First-principles data

Within GFN1-xTB (tight binding), orthorhombic ordered Ge2.5Si0.5C2 (Imm2, #44) is found to have a mean atomic volume of 14.6 A^3/atom.